r2SCAN with HSE06's shift run on a-Hf₀.₅₉Zr₀.₂₄Al₀.₁₇O₁.₉₁₅ (remark: a learned potential made the glass) finished: theoretical Tauc optical gap = 5.358 eV, optical constant n at 633 nm = 2.072
r2SCAN with HSE06's shift run on amorphous Ge14Se86 (remark: a learned potential made the glass; this method failed a lab check: Tauc gap, between like materials) finished: theoretical Tauc optical gap = 1.613 eV
r2SCAN with HSE06's shift run on a-Ta₀.₅₇Zr₀.₄₃O₂.₂₈₅ (remark: a learned potential made the glass) finished: theoretical Tauc optical gap = 4.732 eV, optical constant n at 633 nm = 2.164
r2SCAN with HSE06's shift run on a-Si₀.₉₄Al₀.₀₆OxNy (N/(N+O) = 0.76) (remark: a learned potential made the glass) finished: theoretical Tauc optical gap = 4.965 eV, optical constant n at 633 nm = 1.922